Computed values

Formula; System; Method; Remark; WF after adsorption [eV]
Ru(0001)-(2×2) with 0.25 ML of O in hcp sites; intact adsorbed NiCp2, coverage 0.99 × 10¹⁴ cm⁻²; r2SCAN on r2SCAN+rVV10 geometries; partly dissociated, with a bond stretched by over 18%; 4.35
NiSi(010) (clean surface, Pnma indexing, b = shortest axis); intact adsorbed Hf(NEtMe)4, coverage 0.44 × 10¹⁴ cm⁻²; r2SCAN on r2SCAN+rVV10 geometries; "the thin slab distorts; the surface is metastable, as it has a lower form"; 3.39
clean W(110); reacted TiBr4 (split into Br2Ti (on W) and 2 × Br (on W)), coverage 0.88 × 10¹⁴ cm⁻²; r2SCAN on r2SCAN+rVV10 geometries; other products may be lower; 4.29
clean Mo(110); intact adsorbed SO2, coverage 0.89 × 10¹⁴ cm⁻²; r2SCAN on r2SCAN+rVV10 geometries; at best metastable, as a reacted form is lower; 4.65